{"formula": "gaseous AsH2", "case": "name: arsenic dihydride", "xc": "ωB97M-V//ωB97X-D3(BJ)", "arsenic 4p content of the orbital vacated by vertical electron removal [%]": 99, "r.m.s. radius of the orbital that loses an electron on vertical ionisation [Å]": 1.5}
{"formula": "gaseous AsBr", "case": "name: arsenic monobromide", "xc": "ωB97M-V//ωB97X-D3(BJ)", "arsenic 4p content of the orbital vacated by vertical electron removal [%]": 80, "bromine 4p content of the orbital vacated by vertical electron removal [%]": 19, "r.m.s. radius of the orbital that loses an electron on vertical ionisation [Å]": 1.7}
{"formula": "gaseous As(OEt)2", "case": "name: diethoxoarsenic", "xc": "ωB97M-V//ωB97X-D3(BJ)", "arsenic 4p content of the orbital vacated by vertical electron removal [%]": 80, "oxygen 2p content of the orbital vacated by vertical electron removal [%]": 15, "r.m.s. radius of the orbital that loses an electron on vertical ionisation [Å]": 1.6}
{"formula": "gaseous AsH(vinyl)", "case": "name: hydrido(vinyl)arsenic", "xc": "ωB97M-V//ωB97X-D3(BJ)", "arsenic 4p content of the orbital vacated by vertical electron removal [%]": 79, "carbon 2p content of the orbital vacated by vertical electron removal [%]": 20, "r.m.s. radius of the orbital that loses an electron on vertical ionisation [Å]": 1.8}
{"formula": "gaseous SnF4(AsH3)", "case": "name: (arsine)tetrafluorotin", "xc": "ωB97M-V//ωB97X-D3(BJ)", "arsenic 4p content of the orbital vacated by vertical electron removal [%]": 51, "fluorine 2p content of the orbital vacated by vertical electron removal [%]": 27, "hydrogen 1s content of the orbital vacated by vertical electron removal [%]": 9, "arsenic 4s content of the orbital vacated by vertical electron removal [%]": 8, "r.m.s. radius of the orbital that loses an electron on vertical ionisation [Å]": 1.9}
{"formula": "gaseous AsO", "case": "name: arsenic monoxide", "xc": "ωB97M-V//ωB97X-D3(BJ)", "arsenic 4p content of the orbital vacated by vertical electron removal [%]": 74, "oxygen 2p content of the orbital vacated by vertical electron removal [%]": 24, "r.m.s. radius of the orbital that loses an electron on vertical ionisation [Å]": 1.6}